First-principles data

Formula & Space group & System & Functional & Remark & Result \\
\hline
monoclinic hafnium dioxide & P2_1/c & interstitial Ta atom (Ta_i), charge +2, spin 1/2, about C1 symmetry, nucleus: O with 1 Ta at 2.12 Å and 4 Hf at 2.13 to 2.44 Å, 2.12 Å from the atom with the most spin & r2SCAN on HSE06 geometries & - & local spin population from Voronoi analysis 0.025 electrons \\
Cu interstitial in a-Na2Si2O5 & - & +1 charge state, average over supercells & DFT-r2SCAN & not checked against measurements; a learned potential made the glass; a saddle is unconfirmed; a lower path may be missing & Em for migration 10 Å away from the lowest-energy site 1.87 eV \\
polar o-phase (Pca21) Hf0.5Zr0.5O2 (010) film with 12 layers of metal ions and vacuum on both sides & - & polar axis: c, ordering: alternate Hf and Zr planes, adsorbates: none & r2SCAN+rVV10 & not checked against measurements & average Bader charge per cation in cation layer 1 from each surface, both sides averaged 2.58 e; average Bader charge per cation in cation layer 2 from each surface, both sides averaged 2.66 e; average Bader charge per cation in cation layer 3 from each surface, both sides averaged 2.67 e; average Bader charge per cation in cation layer 4 from each surface, both sides averaged 2.67 e; average Bader charge per cation in cation layer 5 from each surface, both sides averaged 2.67 e; average Bader charge per cation in cation layer 6 from each surface, both sides averaged 2.67 e \\
amorphous In-Ga-Zn oxide (In:Ga:Zn = 10:1:1) & - & O atom (bonded to 2 In, 1 Ga and 1 Zn; 2.48 Å from the defect) at interstitial H (charge -1; as a hydroxyl; nearest metals In at 2.6 Å, Ga at 2.7 Å, In at 2.7 Å, In at 2.7 Å and In at 2.8 Å) & HSE06 on r2SCAN geometries & such values missed their lab check; a learned potential made the glass; it may ionize in a larger cell; metals trap two of the electrons, and in HSE06 such forms are almost never as stable as charge +1 & ¹⁷O quadrupole coupling C_Q (eQV_zz/h) -2.58 MHz \\
two-atom system of uncharged O and I in free space & - & collision: head-on, energy: CM frame, electronic state: lowest found & scalar-relativistic Hartree-Fock & not checked against measurements & closest-approach distance at 1000 eV 0.4756 Å; closest-approach distance at 3000 eV 0.3076 Å \\
In interstitial in a-Al3O3N & - & Fermi energy at midgap & DFT-r2SCAN & not checked against measurements; a learned potential made the glass & most stable charge state 1 e \\
clean Cu(111) surface & - & reaction AlEt3 → AlEt2* + Et* (AlEt3 = triethylaluminium), lateral cell area: 0.88 nm² & r2SCAN+rVV10 & crowded by its periodic images & Al–C separation at the saddle point for the bond that breaks 2.83 Å; lower bound on the saddle-point imaginary frequency 85 cm-1 \\
clean W(110) surface & - & reaction Mo(PhEt)2 → C16H19Mo* + H* (by C-H scission; Mo(PhEt)2 = bis(ethylbenzene)molybdenum) at a full inhibitor layer of (dimethylamino)trimethylsilane (bound by SiMe3(NMe2) → SiC5H14N* + ½ H2; 2.0 per nm²), A = 1.48 nm², P = 10 Pa & transition-state theory on r2SCAN+rVV10 & not checked against measurements; a structure isn't fully relaxed; an unconfirmed saddle; other bonds change too; the inhibitors move aside, over an unknown barrier; with estimated vibrations & log10 of the reaction probability per surface collision at 250 °C -8.0 \\